Simulation summary

layered hexagonal AlN alloyed with In (33.3% of the cation sublattice), flat layers imposed (epitaxially strained to the (0001) plane of the wurtzite phase at +2% biaxial strain, single Al32In16N48 SQS) was studied in HSE06 on r²SCAN+rVV10 geometries (remark: this method missed its lab check), where its calculated band gap (counting any defect levels) equals 2.8 eV. Lu-substituted wurtzite Al0.67Sc0.33N (16.7% cation-site substitution) (zero pressure, one Al24Sc16Lu8N48 SQS) was studied in r2SCAN (remark: the same calculation in HSE06 missed its lab check), where its calculated band gap (counting any defect levels) equals 3.3 eV. Within HSE06 on r²SCAN+rVV10 geometries, titanium-doped wurtzite Al0.67Sc0.33N (6.25% of the cation sites) with 2.08% compensating cation vacancies (fully relaxed, one Al28Sc16Ti3N48 SQS, lowest unconstrained polarization switching pathway found for 48 f.u.) is found to have a calculated band gap (at the transition state) of 2.4 eV. Sc-doped m-ZrO2 (P21/c), 6.25 cat% Sc, with 1.56% compensating O vacancies (coherent with the (111) plane of the polar phase at 0% biaxial strain, in its own most stable orientation, one SQS supercell (Zr30Sc2O63)) was studied in r2SCAN (remark: not checked against measurements; the monoclinic phase is strongly distorted), where its calculated band gap (counting any defect levels) equals 4.2 eV.